Calculations on V₂WRh₉ (R-3m) with r2SCAN yield a closest V–Rh contact distance of 2.60 Å, a Rh–Rh nearest-neighbor distance of 2.66 Å and a closest W–Rh contact distance of 2.67 Å.
Calculations on Y₂IrAu (P4/mmm) with r2SCAN yield a closest Y–Ir contact distance of 2.97 Å and a closest Y–Au contact distance of 3.10 Å.
With r2SCAN, we obtain for CaRuGa (P4/nmm) a closest Ru–Ga contact distance of 2.48 Å and a closest Ca–Ru contact distance of 3.00 Å.
With r²SCAN+U, we obtain for CrMoO₄F (P4/nmm) a closest Mo–O contact distance of 1.76 Å, a closest Cr–O contact distance of 1.95 Å and a closest Cr–F contact distance of 1.97 Å.